First-principles data

clean W(110), one impact of a neutral 50 eV Ar atom, incident axis tilted 55° from the surface normal, two top-layer W atoms 1.26 and 1.01 Å off axis, slab T = 0 K, depth from the top host atom (+ below, − above) by r2SCAN molecular dynamics (remark: one trajectory, not a mean) => ΔE_pot at 0.8 fs -0.03 eV, ΔE_pot at 5 fs -0.02 eV, ΔE_pot at 9.2 fs 0.01 eV, ΔE_pot at 13.4 fs 0.10 eV, ΔE_pot at 17.6 fs 0.46 eV, ΔE_pot at 21.8 fs 1.23 eV